Computed values

Sc3MgO [Cm] was studied in DFT-r2SCAN, where its energy of formation equals -1.24 eV/atom.
Within r²SCAN+rVV10, Y5SbSe5 [C2/m] is found to have an energy of formation of -2.01 eV/atom.
Cu$_{15}$Nb$_2$V$_3$Se$_{20}$ [P$\bar{4}$2m] was studied in DFT-r2SCAN, where its energy of formation equals -0.59 eV/atom.
Within r²SCAN+rVV10, Cs$_2$SnBr$_5$Cl [I4mm] is found to have an energy of formation of -1.53 eV/atom.
Within r²SCAN+U+rVV10, Cs$_3$SrMn$_2$Cl$_9$ [P$\bar{3}$m1] is found to have an energy of formation of -2.19 eV/atom.
Within DFT-r2SCAN, Y$_2$Fe$_6$Ge$_3$ [P$\bar{6}$2m] is found to have an energy of formation of -0.29 eV/atom.
Na$_2$MgZrSe$_4$ [P2/m] was studied in DFT-r2SCAN, where its energy of formation equals -1.52 eV/atom.
Within DFT-r2SCAN, Sc$_4$AuGa$_3$ [P4/mmm] is found to have an energy of formation of -0.69 eV/atom.
La3YTe6 [P21/c] was studied in r²SCAN+rVV10, where its energy of formation equals -1.77 eV/atom.
Ca4PtAu [P4/mmm] was studied in DFT-r2SCAN, where its energy of formation equals -0.70 eV/atom.
Within DFT-r2SCAN, SrCaPt$_{10}$ [Pmmm] is found to have an energy of formation of -0.59 eV/atom.
C$_{20}$H$_{15}$NO [P$\bar{1}$] was studied in r²SCAN+rVV10, where its energy of formation equals -0.02 eV/atom.